DFT results

a free-standing (-111) film of 6 cation layers cut from monoclinic (P21/c) ZrO2, bare, doped with 1 Be for Zr and 1 O vacancy per 44 Å² cell, dopants in the middle layers / PBEsol on r2SCAN+rVV10 geometries (remark: not checked against measurements) / E_sol per Be (wurtzite BeO → monoclinic ZrO2) 2.943 eV per Be / absolute difference in vacuum-level step between the doped and undoped films 0.28 eV